First-principles data

Pca2_1 ZrO2 (011) slab in vacuum (8 cation layers), [001] polar axis, oxygen replaced with nitrogen on the positive face and with fluorine on the negative, 1 per face per 38 Å² cell by PBEsol on r²SCAN+rVV10 geometries (remark: not checked against measurements; the bare film is only metastable) => energy change from the bare film (per pair of charges put on the faces, taking up HF and NH3 and giving off H2O, negative if favorable) 0.034 eV
Pca2_1 HfO2 (010) slab in vacuum (4 cation layers), polarization along c, H2O adsorbed on both sides, 2 per side per 26 Å² surface cell by LDA on r²SCAN+rVV10 geometries (remark: the same calculation in r2SCAN+rVV10 missed its lab check; the bare film is only metastable) => integral adsorption energy per H2O, starting from the uncovered film (negative for exothermic uptake) -2.148 eV